Calculated properties

At the MACE-MPA-0 (machine-learned potential) level, rhombohedral LiInAg6O4 (R-3m) shows a single-crystal elastic constant C44 of 3.08 GPa and a maximum zone-centre vibrational frequency of the computational cell of 568.3 cm-1.
According to DFT (LDA), rhombohedral GeIn2Te4 (R-3m) has a single-crystal elastic constant C44 of 11.50 GPa and an isotropic Poisson ratio (VRH) of 0.317.
According to MACE-MPA-0 (machine-learned potential), tetragonal TiTaNbC3 (I4mm) has a single-crystal elastic constant C44 of 179.0 GPa.
At the PET-OMat-S (machine-learned potential) level, rhombohedral PbCdSeTe (R3m) shows a single-crystal elastic constant C44 of 15.44 GPa, an isotropic Poisson ratio (VRH) of 0.346, a vL (polycrystal) of 2.980 km s⁻¹, a S-wave velocity of the polycrystalline material of 1.447 km s⁻¹ and a Debye temperature from elastic wave velocities of 157.0 K.
At the MACE-MPA-0 (machine-learned potential) level, tetragonal In2Te5 (I4/m) shows a single-crystal elastic constant C44 of 10.97 GPa, an isotropic Poisson ratio (VRH) of 0.158, a vL (polycrystal) of 2.233 km s⁻¹, a S-wave velocity of the polycrystalline material of 1.424 km s⁻¹ and a Debye temperature from elastic wave velocities of 140.1 K.
At the rev-vdW-DF2 level, GeS (R3m) shows a single-crystal elastic constant C44 of 40.03 GPa, an isotropic Poisson ratio (VRH) of 0.232, a vL (polycrystal) of 4.457 km s⁻¹, a S-wave velocity of the polycrystalline material of 2.633 km s⁻¹ and a Debye temperature from elastic wave velocities of 314.3 K.
At the DFT (LDA) level, trigonal CdHgSTe (P3m1) (remark: doubtful) shows a single-crystal elastic constant C44 of 11.81 GPa, an isotropic Poisson ratio (VRH) of 0.384, a vL (polycrystal) of 3.229 km s⁻¹, a S-wave velocity of the polycrystalline material of 1.403 km s⁻¹ and a Debye temperature from elastic wave velocities of 154.6 K.
At the EAM (force field) level, tetragonal MoFePt2 (P4/mmm) shows a single-crystal elastic constant C44 of 69.96 GPa, an isotropic Poisson ratio (VRH) of 0.388, a vL (polycrystal) of 4.104 km s⁻¹, a S-wave velocity of the polycrystalline material of 1.756 km s⁻¹ and a Debye temperature from elastic wave velocities of 243.5 K.
At the MACE-MPA-0 (machine-learned potential) level, Ga2CO (P3m1) shows a single-crystal elastic constant C44 of 40.88 GPa.
At the DFT-PBEsol level, cubic CaHfIrZn (F-43m) shows a single-crystal elastic constant C44 of 35.97 GPa, an isotropic Poisson ratio (VRH) of 0.366, a vL (polycrystal) of 3.921 km s⁻¹, a S-wave velocity of the polycrystalline material of 1.802 km s⁻¹ and a Debye temperature from elastic wave velocities of 229.4 K.
According to DFT-PBEsol, zircon-type ThSiO4 has a single-crystal elastic constant C44 of 60.67 GPa, an isotropic Poisson ratio (VRH) of 0.347, a vL (polycrystal) of 6.167 km s⁻¹, a S-wave velocity of the polycrystalline material of 2.983 km s⁻¹ and a Debye temperature from elastic wave velocities of 420.7 K.
According to PET-MAD-S 1.6 (machine-learned potential), rhombohedral MgGeN2 (R3m) has a single-crystal elastic constant C44 of 65.79 GPa, an isotropic Poisson ratio (VRH) of 0.249, a vL (polycrystal) of 7.529 km s⁻¹, a S-wave velocity of the polycrystalline material of 4.350 km s⁻¹ and a Debye temperature from elastic wave velocities of 629.0 K.